Calculated properties

According to r2SCAN, V6WMo3 (space group P21/m) has a shortest V–Mo distance of 2.59 Å, a smallest vanadium–vanadium separation d<sub>min</sub> of 2.62 Å and a shortest V–W distance of 2.63 Å.

According to r2SCAN, La6BiO12 (space group R-3) has an absolute value of the nuclear quadrupole coupling constant of bismuth of 169 MHz and a highest pure quadrupole resonance frequency of bismuth of 28.2 MHz.